DFT results

Within PBE, the (010) surface of MnP-type ZrTe (7.6 Å slab) is found to have a work function φ of 3.8 eV.